DFT results

crystal	case	theory	remark	result
Cu(100) (clean surface)	reaction [C6H6N]* + Ru(EtCp)2 → EtCp* + [C6H6N]Ru(EtCp) (Ru(EtCp)2 = bis(ethylcyclopentadienyl)ruthenium) at a full inhibitor layer of aniline (bound by aniline → C6H6N* + ½ H2; 3.9 per nm²), 1.01 nm² supercell	rev-vdW-DF2//r²SCAN+rVV10	not checked against measurements; a higher saddle may lie on the way; a surface atom is drawn up, over an unknown barrier; an inhibitor lifts off the surface, over an unknown barrier; from a constrained structure, not a true saddle; the true top may be higher	transition-state energy (relative to the separated reactants) 3.43 eV
amorphous Si3N4 with 4.3 NH2 and 4.3 NH per nm²	reaction N-H* + HfCl4 → N-HfCl3* + HCl at a full inhibitor layer of (3-aminopropyl)triethoxysilane (bound by APTES → SiC9H22NO3* + H*; 1.7 per nm²), 1.16 nm² cell	ωB97M-V//r²SCAN+rVV10	not checked against measurements; its edge-sharing tetrahedra may be unusually reactive; one patch of a glass that a learned potential made; the reference layer relaxed to a lower form; the slab has a lower form	transition-state energy (relative to the separated reactants) -0.53 eV; activation barrier (from the adsorbed state) 1.43 eV; shift of the transition-state energy by the inhibitor (inhibited less uninhibited surface, each at its best site) 0.80 eV
amorphous HfO<sub>2</sub> film surface with an areal OH density of 6.7/nm²	reaction O-[C3H9Si]* + HfCp(OMe)3 → O-Hf(C5H5)(OMe)2* + [C3H9Si]OMe (HfCp(OMe)3 = (cyclopentadienyl)trimethoxohafnium) at a full inhibitor layer of (dimethylamino)trimethylsilane (bound by SiMe3(NMe2) + H* → SiC3H9* + C2H7N; 2.5 per nm²), 1.19 nm² supercell	ωB97M-V//r²SCAN+rVV10	not checked against measurements; from a constrained structure, not a true saddle; one patch of a glass that a learned potential made	transition-state energy (relative to the separated reactants) 0.03 eV; activation barrier (from the adsorbed state) 1.05 eV
clean TiN(100)	reaction MoO2(acac)2 → MoO2(acac)* + acac* (MoO2(acac)2 = bis(acetylacetonato)dioxomolybdenum), 1.78 nm² supercell	r²SCAN+rVV10	this method missed its lab check on barriers; a higher saddle may lie on the way; the saddle may be that of another motion	transition-state energy (relative to the separated reactants) -4.56 eV
amorphous WO<sub>3</sub> with 4.1 OH/nm² (model of the native oxide on W)	reaction O-[C6H11]* + HfCl4 → O-HfCl3* + [C6H11]Cl at a full inhibitor layer of 3-hexyne (bound by hexyne + H* → C6H11*; 2.7 per nm²), less one molecule per cell,, 1.46 nm² supercell	optB88-vdW//r²SCAN+rVV10	not checked against measurements; from a constrained structure, not a true saddle; its electronic state is in doubt; one patch of a glass that a learned potential made; other bonds change too	transition-state energy (relative to the separated reactants) 1.67 eV; activation barrier (from the adsorbed state) 2.75 eV
amorphous SiO<sub>2</sub> film surface with an areal OH density of 4.1/nm²	reaction O-[C10H23Si]* + HfCp(NMe2)3 → O-Hf(C5H5)(NMe2)2* + [C10H23Si]NMe2 (HfCp(NMe2)3 = (cyclopentadienyl)tris(dimethylamido)hafnium) at a full inhibitor layer of (dimethylamino)dimethyl(octyl)silane (bound by SiMe2(nOct)(NMe2) + H* → SiC10H23* + C2H7N; 2.8 per nm²), 1.45 nm² supercell	rev-vdW-DF2//r²SCAN+rVV10	not checked against measurements; a higher saddle may lie on the way; an unconfirmed saddle; one patch of a glass that a learned potential made; the slab has a lower form	transition-state energy (relative to the separated reactants) 2.84 eV; activation barrier (from the adsorbed state) 3.84 eV
bare W(110)	reaction MoCl5 → MoCl4* + Cl* at a full inhibitor layer of imidazole (bound by imidazole → C3H3N2* + ½ H2; 6.1 per nm²), 1.48 nm² cell	rev-vdW-DF2//r²SCAN+rVV10	not checked against measurements; the inhibitors move aside, over an unknown barrier	transition-state energy (relative to the separated reactants) -1.19 eV; shift of the transition-state energy by the inhibitor (inhibited less uninhibited surface, each at its best site) 4.95 eV
hydroxylated monoclinic ZrO<sub>2</sub>(-111) with 4.5 bridging OH nm⁻²	reaction [C2H5O]* + Ru(tmm)(CO)3 → [C2H5O]Ru(tmm)(CO)2* + CO (Ru(tmm)(CO)3 = tricarbonyl(trimethylenemethane)ruthenium) at a full inhibitor layer of ethanol (bound by EtOH + OH* → C2H5O* + H2O; 4.5 per nm²), 1.33 nm² supercell	rev-vdW-DF2//r²SCAN+rVV10	not checked against measurements; an unconfirmed saddle	transition-state energy (relative to the separated reactants) 1.90 eV; activation barrier (from the adsorbed state) 2.28 eV
molybdenum (110) surface with an ordered (2×1) oxygen adlayer in three-fold hollows at half-monolayer coverage	reaction [C4H9S]* + Ru(EtCp)2 → EtCp* + [C4H9S]Ru(EtCp) (Ru(EtCp)2 = bis(ethylcyclopentadienyl)ruthenium) at a full inhibitor layer of butanethiol (bound by BuSH → C4H9S* + ½ H2; 5.0 per nm²), less one molecule per cell,, 1.82 nm² supercell	r²SCAN+rVV10	not checked against measurements; a higher saddle may lie on the way; from a constrained structure, not a true saddle; the reference layer relaxed to a lower form	transition-state energy (relative to the separated reactants) 2.83 eV; activation barrier (from the adsorbed state) 3.48 eV
Ru(0001) (clean surface)	reaction [C7H7N]H* + Hf(NMe2)4 → [C7H7N]Hf(NMe2)3* + HNMe2 (Hf(NMe2)4 = tetrakis(dimethylamido)hafnium) at a full inhibitor layer of p-toluidine (bound by toluidine → C7H8N* + ½ H2; 1.9 per nm²), 1.57 nm² supercell	rev-vdW-DF2//r²SCAN+rVV10	not checked against measurements	transition-state energy (relative to the separated reactants) 0.19 eV; activation barrier (from the adsorbed state) 0.90 eV; reaction energy (from the separated reactants to the adsorbed products) -0.29 eV; reaction energy (from the separated reactants to the separated products) -0.31 eV
amorphous Al<sub>2</sub>O<sub>3</sub> film surface with an areal OH density of 7.2/nm²	reaction O-H* + MoO2Cl2 → O-MoO2Cl* + HCl at a full inhibitor layer of (dimethylamino)dimethyl(3,3,3-trifluoropropyl)silane (bound by SiMe2(C2H4CF3)(NMe2) + H* → SiC5H10F3* + C2H7N; 1.8 per nm²), less one molecule per cell,, 1.11 nm² supercell	r²SCAN+rVV10	not checked against measurements; one patch of a glass that a learned potential made; the slab has a lower form	transition-state energy (relative to the separated reactants) -0.67 eV; activation barrier (from the adsorbed state) 0.85 eV; reaction energy (from the separated reactants to the adsorbed products) -0.90 eV; reaction energy (from the separated reactants to the separated products) -0.72 eV
bare Ir(111)	reaction MoO2Cl2 → MoO2Cl* + Cl* at a full inhibitor layer of butanethiol (bound by BuSH → C4H9S* + ½ H2; 5.7 per nm²), less one molecule per cell,, 1.59 nm² cell	r²SCAN+rVV10	not checked against measurements; from a constrained structure, not a true saddle; the top may be a constrained point on the way into the layer	transition-state energy (relative to the separated reactants) -0.47 eV; shift of the transition-state energy by the inhibitor (inhibited less uninhibited surface, each at its best site) 1.94 eV
Si<sub>0.5</sub>Ge<sub>0.5</sub>(100) with OH on the Si end and H on the Ge end of each dimer, placed on alternate sides of the row	reaction O-[C3H9Si]* + Ru(EtCp)2 → O-Ru(EtCp)* + [C3H9Si]EtCp (Ru(EtCp)2 = bis(ethylcyclopentadienyl)ruthenium) at a full inhibitor layer of (dimethylamino)trimethylsilane (bound by SiMe3(NMe2) + H* → SiC3H9* + C2H7N; 3.3 per nm²), 1.22 nm² supercell	ωB97M-V//r²SCAN+rVV10	not checked against measurements; from a constrained structure, not a true saddle; one random arrangement of the alloy	transition-state energy (relative to the separated reactants) 6.23 eV; activation barrier (from the adsorbed state) 6.88 eV
clean distorted cubic-phase TaN(100)	reaction Ta(NMe2)5 → Ta(NMe2)4* + NMe2* (Ta(NMe2)5 = pentakis(dimethylamido)tantalum) at a full inhibitor layer of aniline (bound by aniline → C6H6N* + ½ H2; 3.9 per nm²), less one molecule per cell,, 1.54 nm² supercell	rev-vdW-DF2//r²SCAN+rVV10	not checked against measurements; from a constrained structure, not a true saddle; its electronic state is in doubt; the ideal slab's distortion is peculiar to this cell	transition-state energy (relative to the separated reactants) 1.68 eV; activation barrier (from the adsorbed state) 2.54 eV; shift of the transition-state energy by the inhibitor (inhibited less uninhibited surface, each at its best site) 3.69 eV
bare C54-TiSi2(001)	reaction Hf(MeCp)2Me(OMe) → C14H19HfO* + H* (by C-H scission; Hf(MeCp)2Me(OMe) = methoxo(methyl)bis(methylcyclopentadienyl)hafnium), 1.57 nm² cell	rev-vdW-DF2//r²SCAN+rVV10	r2SCAN+rVV10 missed its lab check on barriers; the saddle may be that of another motion; the slab has a lower form	transition-state energy (relative to the separated reactants) -1.48 eV; largest barrier from a minimum on the path itself 0.70 eV
non-crystalline Ta<sub>2</sub>O<sub>5</sub> (OH coverage 4.7 nm⁻²) carrying the O-Ru(dmpd)* fragment of O-H* + Ru(dmpd)2 → O-Ru(dmpd)* + Hdmpd	reaction Ru(dmpd)* + H2 → RuH(dmpd)* + H* (with that H on an atom that held the fragment), 1.27 nm² supercell	optB88-vdW//r²SCAN+rVV10	not checked against measurements; a lower path may exist; an unconfirmed saddle; one patch of a glass that a learned potential made; the precursor's own reaction is doubtful; the slab has a lower form	transition-state energy (relative to the separated reactants) 0.80 eV